First-principles data

When ZrNbRuC (P-6m2, hexagonal) is calculated with MACE-MPA-0 (machine-learned potential), the c44 is 44.17 GPa, the Poisson's ratio (Voigt–Reuss–Hill average) is 0.353, the aggregate compressional wave velocity V_P is 5.838 km s⁻¹, the isotropic aggregate V_S is 2.782 km s⁻¹ and the Debye temperature from elastic constants is 379.1 K.
We ran SevenNet-l3i5 (machine-learned potential) on TiNi12Sb3 (P4/mmm, tetragonal) and found that its c44 is 70.28 GPa and its Poisson's ratio (Voigt–Reuss–Hill average) is 0.348.
When Mg2AgGaS4 (I-42m, tetragonal) is calculated with SevenNet-0 (machine-learned potential), the c44 is 25.70 GPa, the Poisson's ratio (Voigt–Reuss–Hill average) is 0.348, the aggregate compressional wave velocity V_P is 4.916 km s⁻¹, the isotropic aggregate V_S is 2.376 km s⁻¹ and the Debye temperature from elastic constants is 280.8 K.
We ran PET-OMat-S (machine-learned potential) on Al2MoW4 (R-3m) and found that its c44 is 55.49 GPa, its maximum phonon frequency at Γ (simulation cell) is 311.9 cm⁻¹, its alloy formation enthalpy from the R-3m parent compounds Al2W5 and Al2Mo5 is -19.57 meV atom⁻¹, its Poisson's ratio (Voigt–Reuss–Hill average) is 0.336, its aggregate compressional wave velocity V_P is 4.885 km s⁻¹ and its isotropic aggregate V_S is 2.430 km s⁻¹.
We ran PET-OMAD-S (machine-learned potential) on Pt4In (I4/m, tetragonal) and found that its c44 is 57.98 GPa, its Poisson's ratio (Voigt–Reuss–Hill average) is 0.396, its aggregate compressional wave velocity V_P is 3.828 km s⁻¹, its isotropic aggregate V_S is 1.591 km s⁻¹ and its Debye temperature from elastic constants is 213.5 K.
When Si7C5Ge2 (I-4m2, tetragonal) is calculated with PET-OMAD-S (machine-learned potential), the c44 is 110.8 GPa, the Poisson's ratio (Voigt–Reuss–Hill average) is 0.262 and the Vickers hardness (empirical model) is 13.52 GPa.
When Ti2FeAl3 (P6_3/mmc, hexagonal) is calculated with SevenNet-l3i5 (machine-learned potential), the c44 is 64.72 GPa and the Poisson's ratio (Voigt–Reuss–Hill average) is 0.295.
We ran MACE-MPA-0 (machine-learned potential) on BaIrNiAs2 (I-4m2, tetragonal) and found that its c44 is 29.82 GPa, its Poisson's ratio (Voigt–Reuss–Hill average) is 0.337, its aggregate compressional wave velocity V_P is 3.377 km s⁻¹, its isotropic aggregate V_S is 1.675 km s⁻¹ and its Debye temperature from elastic constants is 201.3 K.
When Li2RaSiS4 (I-42m, tetragonal) is calculated with PET-MAD-S 1.6 (machine-learned potential), the c44 is 11.40 GPa, the Poisson's ratio (Voigt–Reuss–Hill average) is 0.342, the aggregate compressional wave velocity V_P is 4.313 km s⁻¹, the isotropic aggregate V_S is 2.114 km s⁻¹ and the Debye temperature from elastic constants is 247.2 K.
We ran PET-MAD-S 1.6 (machine-learned potential) on CsLiTlBi (R3m, rhombohedral) and found that its c44 is 10.21 GPa, its Poisson's ratio (Voigt–Reuss–Hill average) is 0.260, its aggregate compressional wave velocity V_P is 2.243 km s⁻¹, its isotropic aggregate V_S is 1.277 km s⁻¹ and its Debye temperature from elastic constants is 126.4 K.
We ran MACE-MPA-0 (machine-learned potential) on BaYPt2P2 (P-3m1, trigonal) and found that its c44 is 35.86 GPa, its Poisson's ratio (Voigt–Reuss–Hill average) is 0.310, its aggregate compressional wave velocity V_P is 4.107 km s⁻¹, its isotropic aggregate V_S is 2.154 km s⁻¹ and its Debye temperature from elastic constants is 257.5 K.
We ran PET-OMat-S (machine-learned potential) on Mn3Ni (I4/mmm, tetragonal) and found that its c44 is 123.3 GPa, its Poisson's ratio (Voigt–Reuss–Hill average) is 0.203, its aggregate compressional wave velocity V_P is 5.114 km s⁻¹, its isotropic aggregate V_S is 3.122 km s⁻¹ and its Debye temperature from elastic constants is 455.4 K.
We ran EAM (force field) on Pd4Pt5 (I4/mmm, tetragonal) and found that its c44 is 84.49 GPa, its maximum phonon frequency at Γ (simulation cell) is 194.8 cm⁻¹, its Poisson's ratio (Voigt–Reuss–Hill average) is 0.390, its aggregate compressional wave velocity V_P is 4.509 km s⁻¹, its isotropic aggregate V_S is 1.916 km s⁻¹ and its Debye temperature from elastic constants is 262.7 K.
When IrRh2Al3 (P4/mmm, tetragonal) is calculated with PET-MAD-S 1.6 (machine-learned potential), the c44 is 119.6 GPa, the Poisson's ratio (Voigt–Reuss–Hill average) is 0.247, the aggregate compressional wave velocity V_P is 5.741 km s⁻¹, the isotropic aggregate V_S is 3.328 km s⁻¹ and the Debye temperature from elastic constants is 463.9 K.
When HgZn4Te5 (R3m, rhombohedral) is calculated with Stillinger-Weber (force field), the c44 is 16.23 GPa, the Poisson's ratio (Voigt–Reuss–Hill average) is 0.333, the aggregate compressional wave velocity V_P is 3.464 km s⁻¹, the isotropic aggregate V_S is 1.735 km s⁻¹ and the Debye temperature from elastic constants is 187.8 K.
When Ag4CuIn (P3m1) is calculated with MACE-MPA-0 (machine-learned potential), the c44 is 25.47 GPa, the Poisson's ratio (Voigt–Reuss–Hill average) is 0.372, the aggregate compressional wave velocity V_P is 3.306 km s⁻¹, the isotropic aggregate V_S is 1.492 km s⁻¹ and the Debye temperature from elastic constants is 190.4 K.
When V3C2 (R-3c, rhombohedral) is calculated with PET-OMat-S (machine-learned potential), the c44 is 143.0 GPa, the Poisson's ratio (Voigt–Reuss–Hill average) is 0.282, the aggregate compressional wave velocity V_P is 8.568 km s⁻¹, the isotropic aggregate V_S is 4.723 km s⁻¹ and the Debye temperature from elastic constants is 720.2 K.
When CoAgAl2 (P-3m1) is calculated with EAM (force field) (remark: doubtful: it relaxed to a cell whose proportions differ from the given one's by over 8%), the c44 is 28.54 GPa, the Poisson's ratio (Voigt–Reuss–Hill average) is 0.346, the aggregate compressional wave velocity V_P is 5.165 km s⁻¹, the isotropic aggregate V_S is 2.508 km s⁻¹ and the Debye temperature from elastic constants is 337.2 K.
We ran SevenNet-l3i5 (machine-learned potential) on Y3CBi (P6_3/mmc, hexagonal) and found that its c44 is 0.68 GPa and its Poisson's ratio (Voigt–Reuss–Hill average) is 0.418.
We ran MACE-MPA-0 (machine-learned potential) on InAlSb2 (P3m1, trigonal) and found that its c44 is 18.25 GPa, its Poisson's ratio (Voigt–Reuss–Hill average) is 0.300, its aggregate compressional wave velocity V_P is 3.836 km s⁻¹, its isotropic aggregate V_S is 2.049 km s⁻¹ and its Debye temperature from elastic constants is 212.6 K.
We ran PET-OMat-S (machine-learned potential) on VNi (P4/nmm, tetragonal) and found that its c44 is 97.83 GPa and its Poisson's ratio (Voigt–Reuss–Hill average) is 0.350.
When NbW3Mo2 (P4/mmm, tetragonal) is calculated with PET-OMat-S (machine-learned potential), the c44 is 100.6 GPa, the Poisson's ratio (Voigt–Reuss–Hill average) is 0.307, the aggregate compressional wave velocity V_P is 5.394 km s⁻¹, the isotropic aggregate V_S is 2.845 km s⁻¹ and the Debye temperature from elastic constants is 373.1 K.
When Fe6Co4PdNi (P4mm) is calculated with SevenNet-0 (machine-learned potential) (remark: doubtful: it relaxed to a cell whose proportions differ from the given one's by over 8%), the c44 is 74.41 GPa and the Poisson's ratio (Voigt–Reuss–Hill average) is 0.326.
We ran PET-OMat-S (machine-learned potential) on Ca4AgAu2Bi (R-3m) and found that its c44 is 19.37 GPa, its maximum phonon frequency at Γ (simulation cell) is 188.8 cm⁻¹, its alloy formation enthalpy from the R-3m parent compounds Ca4Ag3Bi and Ca4Au3Bi is -2.930 meV atom⁻¹, its Poisson's ratio (Voigt–Reuss–Hill average) is 0.293, its aggregate compressional wave velocity V_P is 2.821 km s⁻¹ and its isotropic aggregate V_S is 1.527 km s⁻¹.